Ti6FeRh [I4/mmm] | r2SCAN | per-atom electron population of the occupied Ti(3d) states 2.9 | EF-referenced center of mass of the occupied Ti 3d partial DOS -1.36 eV | per-atom electron population of the occupied Fe(3d) states 6.9 | EF-referenced center of mass of the occupied Fe 3d partial DOS -1.77 eV | per-atom electron population of the occupied Rh(4d) states 8.3 | EF-referenced center of mass of the occupied Rh 4d partial DOS -3.59 eV
Sr2MnAlSe5 [Cmc21] | r2SCAN+rVV10 | per-atom electron population of the occupied Mn(3d) states 5.3 | EF-referenced center of mass of the occupied Mn 3d partial DOS -3.32 eV | per-atom electron population of the occupied Al(3p) states 1.7 | per-atom electron population of the occupied Se(4p) states 5.0 | EF-referenced center of mass of the occupied Se 4p partial DOS -2.47 eV
Sr2Ir4InSn3 [P-4m2] | r2SCAN | per-atom electron population of the occupied Sn(5s) states 1.4 | EF-referenced center of mass of the occupied Sn 5s partial DOS -8.08 eV | per-atom electron population of the occupied Sn(5p) states 2.8 | EF-referenced center of mass of the occupied Sn 5p partial DOS -3.52 eV
K3CrS4 [Fmm2] | r2SCAN+rVV10 | per-atom electron population of the occupied K(3p) states 6.0 | EF-referenced center of mass of the occupied K 3p partial DOS -13.80 eV | per-atom electron population of the occupied Cr(3d) states 4.9 | EF-referenced center of mass of the occupied Cr 3d partial DOS -3.12 eV | per-atom electron population of the occupied S(3p) states 4.8 | EF-referenced center of mass of the occupied S 3p partial DOS -2.45 eV
C16H12Cl2O4 [P-1] | r2SCAN+rVV10 | per-atom electron population of the occupied Cl(3p) states 5.1 | normalized first moment of the occupied Cl 3p projected density of states about the VBM -2.70 eV
CuPtO4 [P21/c] | r2SCAN+U | per-atom electron population of the occupied Cu(3d) states 9.0 | EF-referenced center of mass of the occupied Cu 3d partial DOS -4.77 eV | per-atom electron population of the occupied Pt(5d) states 7.3 | EF-referenced center of mass of the occupied Pt 5d partial DOS -4.79 eV | per-atom electron population of the occupied O(2p) states 4.8 | EF-referenced center of mass of the occupied O 2p partial DOS -3.80 eV
GaRuO4 [P21/c] | r2SCAN | per-atom electron population of the occupied Ga(4s) states 0.5 | normalized first moment of the occupied Ga 4s projected density of states about the VBM -6.45 eV | per-atom electron population of the occupied Ga(4p) states 0.7 | normalized first moment of the occupied Ga 4p projected density of states about the VBM -4.61 eV | per-atom electron population of the occupied Ru(4d) states 5.5 | normalized first moment of the occupied Ru 4d projected density of states about the VBM -4.27 eV
Sr3NiRh2O9 [P-3m1] | r2SCAN+U | per-atom electron population of the occupied Ni(3d) states 8.1 | EF-referenced center of mass of the occupied Ni 3d partial DOS -3.59 eV | per-atom electron population of the occupied Rh(4d) states 6.7 | EF-referenced center of mass of the occupied Rh 4d partial DOS -4.70 eV | per-atom electron population of the occupied O(2p) states 5.0 | EF-referenced center of mass of the occupied O 2p partial DOS -3.15 eV